Computed values

Task: estimate the HISS result for C on O's site next to interstitial H in alpha-Al2O3 (R-3c) (net spin 0 μB at charge +1 and 1 μB at charge 0).
Answer: mass-weighted displacement ΔQ between the charge states (+1/0) 3.77 amu^½ Å and largest displacement of an atom between the charge states (+1/0) 0.69 Å

Q: What does RPBE//rev-vdW-DF2 give for SiH3CH3* scission to SiH2CH3* + H* over Ni-terminated δ-phase Ni2Si (100) (lattice axes b < a < c) carrying 5.7 preadsorbed CO per nm² (periodic surface cell of 1.05 square nanometres) (remark: the layer rearranges into a higher form than its reference, and a lower one may exist; no saddle was found on the path; the top lies below the separated reactants or products)?
A: The energy of the proposed path's top above the adsorbed reactant is 0.07 eV, the energy of the proposed path's top above the separately adsorbed products is -0.07 eV, the energy of the proposed path's top relative to the gas-phase reactant is -0.39 eV and the energy of the proposed path's top less that on the clean surface, both relative to the gas is 0.48 eV.

Q: What does DD-PBE0 give for H_i in a-In-Al-O (In:Al = 2:1) (remark: a learned potential made the glass; not checked against measurements; in r2SCAN it would probably ionise first at some sites)?
A: The standard deviation over sites of the lowest single-hop barrier (charge -1, H moves among the metals) is 0.35 eV.

Q: What does r2SCAN give for Be on Ga's site in wurtzite GaN (P63mc) (charge -1, C3v symmetry, local vibrational mode: the 2nd highest of 2, in a phonon gap)?
A: The share of the mode's kinetic energy (on the defect's Be) is 0.30, the share of the mode's kinetic energy (on an N 1.83 Å from the defect's Be, the higher in share of 2 such) is 0.28, the share of the mode's kinetic energy (on an N 1.82 Å from the defect's Be, the higher in share of 2 such) is 0.08, the share of the mode's kinetic energy (on an N 1.83 Å from the defect's Be, the lower in share of 2 such) is 0.07, the share of the mode's kinetic energy (on an N 1.82 Å from the defect's Be, the lower in share of 2 such) is 0.06 and the angle of the motion from the c axis (for the defect's Be) is 3 degrees.

Task: estimate the DD-r2SCAN result for a vacancy of Si next to interstitial H in beta-Si3N4 (P63/m) (net spin 0 μB at charge -1 and 1 μB at charge -2, in a metastable form at charge -1) (remark: a lower electronic state was found; one charge is never the lowest (negative U); such values missed their lab check).
Answer: emission width at 0 K (electron capture at charge -1) 0.52 eV

Task: estimate the r2SCAN result for an In atom (bonded to 5 O; to 6 O without the defect; 2.17 Å from the defect) at an O vacancy (charge +2; the missing O was bonded to 3 In; nearest metals In at 2.2 Å, In at 2.3 Å, In at 2.5 Å, In at 3.4 Å and In at 3.4 Å) in amorphous In-Ga oxide (In:Ga = 2:1) (remark: such values missed their lab check, which had only other elements; a learned potential made the glass).
Answer: quadrupole coupling C_Q of ¹¹⁵In -219 MHz and field-gradient asymmetry η 0.80

Q: What does r2SCAN+rVV10 give for perovskite BaTiO3 with 2 Na for Ba and 2 Nb for Ti in 8 formula units (one quasi-random cell, stress-free, space group Cm) (remark: not checked against measurements)?
A: The mean bond length of Nb is 1.981 Å, the shortest bond of Nb is 1.928 Å, the effective coordination number of Nb is 5.8, the largest displacement of Nb from its ideal site is 0.13 Å and the largest displacement of O from its ideal site is 0.05 Å.

Task: estimate the LAK on r2SCAN geometries result for a Ga atom (bonded to 4 O; to 5 O without the defect; 2.09 Å from the defect) at an O vacancy (charge +2; the missing O was bonded to 2 Ga and 2 Zn; nearest metals Ga at 2.1 Å, Zn at 2.2 Å, Zn at 2.3 Å, Ga at 2.4 Å and In at 3.4 Å) in a-InGaZnO4 cooled at a rate of 3 × 10¹² K/s (remark: such values missed their lab check; a learned potential made the glass).
Answer: quadrupole coupling C_Q of ⁷¹Ga 23.4 MHz